Calculated properties

monoclinic As2Te3, Pd interstitial defect (Pd_i); r²SCAN+rVV10; nearest-neighbour Pd–As distance, charge state +2: 2.49 Å; nearest-neighbour Pd–As distance, charge state 0: 2.48 Å